Calculations on Li8SiGeO8 in Amm2 (-0.5% uniaxial strain along [010]) with DFT-PBE yield a maximum first-shell Ge–neighbour separation r_max of 1.792 Å and a mean ε_trans of 0.118 %.
Calculations on ordered Ge0.5Si0.5O2 in No. 5 (biaxially strained by -0.75% in the (001) plane) with DFT-PBEsol yield a maximum first-shell Ge–neighbour separation r_max of 1.773 Å and a strain along the (001) plane normal of 0.253 %.